Computed values

PET-OMAD-S (machine-learned potential) gives the (101̄0) facet of AuIr₂La₃Mg₃ (P6̄2m, No. 189) (13.1 Å film) a surface energy per unit area of 0.97 J m⁻².